Calculated properties

G0W0@ωB97X-D3(BJ)//ωB97X-D3(BJ) predicts that gaseous GaCp3 (name: tris(cyclopentadienyl)gallium) (remark: not checked against measurements) has a BE of occupied level 14 (levels counted from the highest, degeneracies grouped) of 22.2 eV, a BE of occupied level 15 (levels counted from the highest, degeneracies grouped) of 25.8 eV and a BE of occupied level 16 (levels counted from the highest, degeneracies grouped) of 26.5 eV.

HSE06 predicts that wurtzite-type ZnO substituted with sodium on 8.33% of the cation sites and compensating oxygen vacancies on 4.17% of the oxygen sites (stress-free, Zn<sub>44</sub>Na<sub>4</sub>O<sub>46</sub> SQS supercell, one configuration, monodomain) (remark: not checked against measurements) has a piezoelectric constant e<sub>33</sub> of 1.03 C m⁻², a piezoelectric constant e<sub>31</sub> of -0.48 C m⁻², a piezoelectric constant e<sub>15</sub> of -0.39 C m⁻² and an effective thin-film piezoelectric coefficient e<sub>31</sub>,f of -0.96 C m⁻².

r2SCAN+rVV10//rev-vdW-DF2 predicts that solid Fe(C8H12ISi)2 (C8H12ISi has SMILES C[Si](C)(C)[c-]1ccc(I)c1) (P21/c molecular crystal with 4 formula units in the primitive unit cell) (remark: the same calculation in rev-vdW-DF2 missed its lab check on differences between like compounds) has an electronic sublimation energy (no vibrational corrections) of 126.7 kJ mol⁻¹ and an enthalpy of sublimation at 298 K, estimated as the static sublimation energy minus 2RT of 121.8 kJ mol⁻¹.

PBEsol ΔSCF on r2SCAN+rVV10 geometries predicts that a surface Hf atom (bonded to 3 O and 4 F, and to S of the adsorbate; 2.1 Å below the adsorbate-free surface's top heavy atom) beside intact adsorbed H2S on fluorinated monoclinic HfO2(-111), with 18.3 F per nm² (coverage 0.76 per nm²) (remark: its lab check passed, but had no case like this; the surface is metastable, as it has a lower form; its calibration, in a metal, may not carry over; a bond of the surface opens; less sure for a transition metal in a compound) has a Hf 4f7/2 BE (vs. E<sub>vac</sub> of the adsorbate-free surface, one-point calibration to experiment) of 24.21 eV.

r2SCAN-D4/SMD//B3LYP-D4 with no outer waters gives the aqueous half-reaction [TiO2Cl(OH)]²⁻ + H2O + H⁺ + e⁻ ⇌ [TiCl(OH)4]²⁻ (remark: the same calculation in ωB97M-V/SMD missed its lab check; the method's mean absolute error on like measurements is 0.26 V) an E°_red (vs. SHE) of -0.69 V.

PBEsol on HSE06 geometries predicts that Sr<sub>Zr</sub>–Ge<sub>Zr</sub> in monoclinic ZrO<sub>2</sub> (space group P2<sub>1</sub>/c) (charge -1, spin 1/2, about C1 symmetry, nucleus: Ge with 6 O at 1.85 to 2.05 Å, part of the defect, 2.92 Å from the atom with the most spin) (remark: this charge is never the stable one) has a C<sub>Q</sub>(⁷³Ge) of 8.97 MHz and an atomic spin population (Voronoi partitioning) of -0.003 electrons.

RPBE predicts that As on Ge's site next to interstitial H in diamond-cubic Ge (space group Fd-3m) (at the measured lattice, charge 0, C3v symmetry, local vibrational mode: the 2nd highest of 2, a bend or wag of H across its bond to Ge, 2-fold degenerate) (remark: the cell may be too small) has a harmonic frequency calculated in the 64-atom host supercell with one k-point of 685 cm-1.

r2SCAN molecular dynamics predicts that one impact of a neutral 75 eV Ar atom on Br/Si(100)-(2×1) (two Br per dimer, one on each atom) (incidence normal to the surface, impact site 0.1 Å from the uppermost Si atom, passing 0.77 Å from Br sitting 2.1 Å above the top and 0.10 Å from Si sitting at the top, target at 0 K, taken at the strongest force on the projectile) (remark: the total energy wasn't well conserved; one trajectory, not a mean) has an E<sub>k</sub>(projectile) of 29.42 eV.

r2SCAN predicts that a Ga dangling-bond centre with two As and one O neighbours near the interface of Al<sub>2</sub>O<sub>3</sub> and cation-terminated In<sub>0.5</sub>Ga<sub>0.5</sub>As(001) (0.5 Å into the In0.5Ga0.5As from interface 2, the lower cation-terminated (001) face of In0.5Ga0.5As against Al2O3, total charge 0, reaction: Ga• + H2S → Ga-SH + H) (remark: one path at one site in one model; the released atom ends up bonded, not free; not checked against measurements) has an E<sub>a</sub> (forward) of 0.91 eV.

RPBE on rescaled r2SCAN geometries predicts that a self-supporting film (orientation (10-11), thickness 0.67 nm) of Ti (space group P6<sub>3</sub>/mmc) (6 atomic planes, top and bottom Ti-terminated and truncated 0.37 Å above the next plane, [11-2-3] transport at 300 K) (remark: not checked against measurements; functionals differ widely on its moments) has a ballistic Landauer conductance per unit width at μ − E<sub>F</sub> = -0.2 eV of 2.47 G₀/nm, a ballistic Landauer conductance per unit width at μ − E<sub>F</sub> = -0.1 eV of 2.58 G₀/nm, a ballistic Landauer conductance per unit width at μ − E<sub>F</sub> = +0.1 eV of 2.16 G₀/nm and a ballistic Landauer conductance per unit width at μ − E<sub>F</sub> = +0.2 eV of 2.68 G₀/nm.

ωB97M-V//r2SCAN+rVV10 gives the etch step (*Cl)(*SH)2ZnCl → the surface without it + ZnCl2(g) (ZnCl2 leaving; once the site has reacted with 2 HCl) on clean zb ZnS(110) slab (cell area 1.22 nm²) (remark: not checked against measurements; no saddle was found) a kinetic barrier of 1.13 eV.

HSE06-D3(BJ)//r2SCAN+rVV10 gives the reaction AlCH3(g) + H* → AlH(CH3)* (insertion in a surface bond) at a surface N atom on H-covered GaN(000-1) (H on three top atoms in four, 1.05 nm² cell) (remark: not checked against measurements) an E<sub>a</sub> (relative to the adsorbed state) of 1.02 eV, a transition-state energy relative to the separated reactants of -0.83 eV and a reverse barrier height E<sub>b</sub>,rev of 2.15 eV.

HSE06 predicts that Fe<sub>Ga</sub>–F<sub>O</sub> in β-Ga<sub>2</sub>O<sub>3</sub> (charge 0, spin 2, on the O site with 3 Ga at a mean 1.91 Å and the Ga site with 6 O at a mean 2.00 Å, about C1 symmetry, nucleus: Fe with 5 O at 1.98 to 2.19 Å and 1 F at 2.26 Å, part of the defect and with the most spin) has an atomic spin population (Voronoi partitioning) of 3.700 electrons, a s contribution to the site's PAW-sphere spin magnetisation of 0.019 electrons, a local p-channel spin population (PAW-sphere projection) of 0.018 electrons and a d-orbital spin population in the atom's PAW sphere of 3.633 electrons.

ωB97M-V/SMD//B3LYP-D4 gives aqueous-phase hydrolytic Si–Br bond scission facilitated by HF in the SiH<sub>2</sub>(SiH<sub>3</sub>)–Br cluster representing a halogen-etched Si surface (3 added explicit waters, c(etchant) = 1 mol/L, direct no-adduct path instead of the lowest path located) (remark: this method missed its lab check; rough, as a constrained structure stands in for a saddle) a Gibbs free energy barrier at 25 °C (largest rise from the reactants or any preceding minimum) of 32.6 kJ mol⁻¹.

HSE06 on r2SCAN geometries gives a Ga atom (bonded to 5 O; 3.47 Å from the defect) at an O vacancy holding two H (charge +2; as one H on metal and a hydroxyl; the missing O was bonded to 2 In and 2 Ga; nearest metals Ga at 1.9 Å, In at 2.2 Å, In at 2.3 Å, Ga at 3.3 Å and Ga at 3.5 Å) in amorphous indium-gallium oxide (2:1 In:Ga) (remark: such values missed their lab check; a learned potential made the glass) a ⁷¹Ga NMR quadrupolar coupling parameter C_Q of 17.0 MHz.

G0W0@ωB97X-D3(BJ)//ωB97X-D3(BJ) predicts that gaseous SiH2(OH)2 (name: dihydroxysilane) (remark: not checked against measurements) has a BE of occupied level 9 (levels counted from the highest, degeneracies grouped) of 31.8 eV.

r2SCAN+rVV10 with PBEsol's Born charges and ε∞ predicts that perovskite BaZrO<sub>3</sub>:N,F (1 N_O + 1 F_O per 8 f.u.) (most stable configuration found, relaxed to zero stress, Pmm2, a<sub>pc</sub> ≤ b<sub>pc</sub> ≤ c<sub>pc</sub>, single-domain at 0 K, fixed strain) (remark: not checked against measurements; its symmetry isn't settled) has an ε<sub>r</sub> along c between E = −1 and +1 MV/cm of 48.0, a P<sub>c</sub>(E<sub>c</sub> = 1 MV/cm) − P<sub>c</sub>(0) for a field along c of 4.16 μC/cm² and a stored energy density U under an electric field of 1 MV/cm along c of 2.07 J/cm³.

ωB97M-V//r2SCAN+rVV10 gives the etch reaction LaCl3(s) + 3 HI(g) → LaI3(g) + 3 HCl(g) of bulk solid LaCl<sub>3</sub> (space group P63/m) (remark: only r2SCAN+rVV10 has a lab check's verdict) an overall ΔE per removed atom of 3.91 eV.

PBEsol gives Co (space group P6<sub>3</sub>/mmc) ((10-10) biaxial tension, equal in-plane strains, zero out-of-plane normal stress) an interatomic distance of the Co-Co neighbours stretched most by the load at 0% biaxial strain of 2.457 Å, an interatomic distance of the Co-Co neighbours stretched most by the load at 0.8% biaxial strain of 2.477 Å, an interatomic distance of the Co-Co neighbours stretched most by the load at 2% biaxial strain of 2.506 Å, an interatomic distance of the Co-Co neighbours stretched most by the load at 4% biaxial strain of 2.556 Å and an interatomic distance of the Co-Co neighbours stretched most by the load at 6% biaxial strain of 2.605 Å.

r2SCAN+rVV10//rev-vdW-DF2 predicts that the surface reaction AlH(CH<sub>3</sub>)Cl_ads → AlH(CH<sub>3</sub>)_ads + Cl_ads on RuAl(110), Al/Ru termination (remark: the same calculation in rev-vdW-DF2 missed its lab check; the slab's lower magnetic state isn't used) has an energy barrier for the surface reaction from the adsorbed initial state of 0.08 eV and an E<sub>a</sub>,app (from the gas-phase reactant) of -3.20 eV.

r2SCAN+rVV10 on rescaled rev-vdW-DF2 geometries predicts that F penetration into C49-TiSi<sub>2</sub> through its Si-terminated (021) surface (axes a < c < b, the most weakly bound atom of an adsorbed layer of 9.8 F atoms/nm² (8 per cell), with the others left on the surface, from its most stable site up to 2.37 Å deep to that 2.37 to 4.73 Å deep) (remark: not checked against measurements; the real surface would probably be partly covered by its own adatoms; a host atom moved far off its site; metastable, as a structure with a displaced host atom lies lower; the saddle leads to a state with a displaced host atom; not the effective barrier, as the route passes a lower minimum that would trap the atom) has an energy of the saddle point relative to the starting site, without zero-point energy of 0.25 eV.

r2SCAN+rVV10//rev-vdW-DF2 gives the sublimation In2(C7H16NO2)2(Me)4(s) → In2(C7H16NO2)2(Me)4(g) (C7H16NO2 has SMILES COCCNCC(C)(C)[O-]) (molecular crystal, space group P-1, 2 formula units per primitive cell, hypothetical packing copied from the Al analogue) (remark: the same calculation in rev-vdW-DF2 missed its lab check on differences between like compounds) an electronic sublimation energy (no vibrational corrections) of 157.3 kJ mol⁻¹ and an enthalpy of sublimation at 298 K, estimated as the static sublimation energy minus 2RT of 152.3 kJ mol⁻¹.

HISS gives a V<sub>Al</sub> center in theta-Al<sub>2</sub>O<sub>3</sub> (Al site with 4 O ligands, mean bond length 1.77 Å, net spin moment 2 μB when the charge is -1 and 1 μB when it is -2, metastable geometry at charge -2) (remark: this method missed its lab check) a (-/2-) double acceptor level above the valence band of 3.11 eV and a (-/2-) double acceptor level below the conduction band of 4.73 eV.

PBEsol ΔSCF on r2SCAN+rVV10 geometries gives a C atom (in C4H13N2Si; bonded to 3 H and N; one of 4 alike) of the adsorbed product of the step O-H* + SiH(NMe2)3 → O-SiH(NMe2)2* + HNMe2 on a-SiO<sub>2</sub> functionalized with OH at 4.1 groups/nm² (coverage 0.69 × 10¹⁴ cm⁻²) (remark: not checked against measurements; one small patch, and a learned potential made the glass; the surface is metastable, as it has a lower form; the product may have lower forms) a C 1s BE shift relative to C coordinated to 3 H and one N in tris(dimethylamino)silane (TDMAS) vapor of 0.12 eV.